Crystal & System & Functional & Remark & Result \\
\hline
β-silicon nitride & pair made of a carbon atom occupying a silicon lattice site and a hafnium atom occupying a silicon lattice site, defect charge -3, C1 point symmetry & r²SCAN & the defect has a further local mode, which wasn't calculated & average distance between the defect C atom and 2 neighboring N atoms 1.406 Å; net spin magnetic moment 1 μ_B \\
h-boron nitride & pair made of a carbon atom occupying a boron lattice site and a carbon atom occupying a nitrogen lattice site, C_2v configuration in charge state +1, lattice parameters fixed to experiment & HSE06 & - & average interatomic distance between the defect's C nearest to N and its 2 neighbouring N atoms 1.364 Å; bond length r(C–C) in the defect center 1.432 Å \\